Simulation summary

compound  space group  system  functional  remark  me* [m_0]  measured
CsLuO6Ti2  Amm2, orthorhombic  at a pressure of 1.5 GPa  r2SCAN meta-GGA  -  1.71  -
Si3Ge3N8  R3  -  DFT (PBEsol)  -  0.35  -
Na3S3SbSe  R3m, rhombohedral  (0001) plane strained biaxially by -0.75%  mBJ  -  1.17  -
O3RuTi  R3c, rhombohedral  -  GLLB-SC  -  1.88  -
Y2O3 (yttrium oxide)  R-3c, rhombohedral  -  RPBE  -  0.50  -
C2SiZr  R3m, rhombohedral  -  DFT-LDA  -  0.48  -
AlGa2O6Sc  P1, triclinic  -  r2SCAN meta-GGA  -  0.37  -
SbSBr (antimony sulfobromide)  Pnma, orthorhombic  -  r2SCAN+rVV10  -  0.41  -
AlInMg3O6  R3m, rhombohedral  -  DFT (PBEsol)  -  0.36  -
CdGa4Se8Zn  C2, monoclinic  -  DFT (PBE)  -  0.14  -
KInSe2  I-42d  -1% biaxial strain in the (001) plane  DFT (PBE)  -  0.29  -
Bi2GeSb2Te7  P3m1, trigonal  +3% (0001) biaxial strain, out-of-plane dimension fixed  r2SCAN meta-GGA  -  0.16  -
AlAuO6Ti2  Pmm2, orthorhombic  at a pressure of 5 GPa  DFT (PBEsol)  doubtful  1.40  -
Lu2Si2O7 (lutetium pyrosilicate)  C2/m, monoclinic  (001) plane strained biaxially by +3%  DFT (PBE)  -  0.47  -
ordered WS1.75Te0.25  Cm, monoclinic  +1.6% axial strain in the [100] direction  PBE+D3(BJ)  -  0.62  -
Mg2O3Zn  P-3m1, trigonal  +2% axial strain in the [0001] direction  DFT-LDA  -  0.29  -
ilmenite cadmium metastannate  R-3, rhombohedral  -  rSCAN  -  0.20  -
ordered AlP0.25As0.75  Amm2, orthorhombic  -  mBJ  -  0.34  -
CdIn2Se4 (cadmium indium selenide)  P-42m, tetragonal  (001) plane strained biaxially by +0.5%  DFT-LDA  -  0.10  unstrained CdIn2Se4 (α, P-42m): electron mass = 0.15 m_e (300 K, thermoelectric power)
InAlN2  P3m1  +0.5% biaxial strain in the (0001) plane  DFT (PBEsol)  -  0.15  -
ordered AlSe0.5S0.5  R3m, rhombohedral  -  r2SCAN+rVV10  -  0.51  -
Bi2CaO6Sn  R-3, rhombohedral  -  PBE+D3(BJ)  -  0.54  -
Al2BiLaO6  R32, rhombohedral  -  DFT (PBEsol)  -  0.31  -
Zn2Cd3Sn3O8  C2  -  DFT-LDA  -  0.98  -